Simulation summary

Σ73 (1 1 12)[1-10] symmetric tilt grain boundary in bcc W by PBEsol + Landauer transport (remark: the same calculation in r2SCAN missed its lab check) => area-normalized resistance 0.722 fΩ m², 1 − T̄ (T̄ = mean electron transmission probability) 41.0 %, Landauer G/A 0.5679 ×10¹⁵ S/m²
(301) twin GB in NiSi (MnP prototype) by PBEsol + Landauer transport (remark: the same calculation in r2SCAN missed its lab check on pure metals' clean boundaries) => area-normalized resistance 1.19 fΩ m², 1 − T̄ (T̄ = mean electron transmission probability) 44.0 %, Landauer G/A 0.3691 ×10¹⁵ S/m²
sigma-9 symmetric tilt boundary in face-centred cubic gold ((221) plane, [1-10] rotation axis) by r²SCAN + Landauer transport (remark: this method missed its lab check) => area-normalized resistance 0.343 fΩ m², 1 − T̄ (T̄ = mean electron transmission probability) 23.1 %, Landauer G/A 0.6718 ×10¹⁵ S/m²
the rock-salt TiN(001) / fcc Cu(111) junction, listed from the bottom up, matched at 3:5 surface cells, strained by up to 1.7%, each crystal's close-packed rows turned from the last one's by 14° by PBEsol + Landauer transport (remark: the same calculation in r2SCAN missed its lab check on sharp joins of pure metals; an idealized interface) => area-normalized resistance 1.48 fΩ m², 1 − T̄ (T̄ = mean electron transmission probability) 62.4 %, Landauer G/A 0.4212 ×10¹⁵ S/m²